Computed values

La2FeAlO6 in Fm-3m was studied in HSE (remark: doubtful: the step to a band edge, which was taken from another method's bands, may not hold here), where its calculated band gap equals 0.25 eV.